DFT-r2SCAN predicts that Au8Cu2Zn (C2/m, No. 12) has a mean Bader charge (Cu) of 0.41 e, a mean Bader charge (Au) of -0.19 e and a mean Bader charge (Zn) of 0.72 e.
DFT-r2SCAN predicts that Al16Ir7Zr6 (Fm-3m, No. 225) has a states at the Fermi level of 0.32 per eV per atom.